First-principles data

Calculations on ScBr3 (C2/m) with r2SCAN+D4 yield a crystallographic density Dx of 3.83 g/cm³. When ScBr3 (R-3) is measured, the density is 3.93 g/cm³.

Calculations on rhombohedral Ba2NH (R-3m) with r2SCAN+rVV10 yield a crystallographic density Dx of 5.23 g/cm³, an energy above the lowest-energy combination of other phases of 10 meV/atom and an E_coh per atom of 3.62 eV atom⁻¹.

Calculations on tetragonal YBiTe (P4/nmm) with rev-vdW-DF2 yield a crystallographic density Dx of 7.96 g/cm³, an energy above the lowest-energy combination of other phases of -28 meV/atom and a Fermi-level density of states of 0.18 per eV per atom.

With r2SCAN, we obtain for tetragonal TlCrF4 (P4/mmm) a crystallographic density Dx of 5.94 g/cm³, an energy above the lowest-energy combination of other phases of 26 meV/atom and an E_coh per atom of 4.25 eV atom⁻¹.